Simulation summary

GaN(10-10) with one NH2 on each top Ga and one H on each top N, recoil ejection of Ga(NH2) from the surface, one run with Ga(NH2) recoiling as a unit at an initial 12.65 eV along the outward normal, bound to the surface by 3 Ga–N bonds, its Ga starting 2.47 Å below the uppermost atom, 0.99 nm² supercell at 0 K | r2SCAN molecular dynamics (remark: may be off, as the trajectory didn't conserve energy well) | E_kin,⊥(Ga(NH2)) at t = 144.14 fs: 0.37 eV | E_kin,⊥(Ga(NH2)) at t = 202.39 fs: 0.29 eV | E_kin,⊥(Ga(NH2)) at t = 263.3 fs: 0.32 eV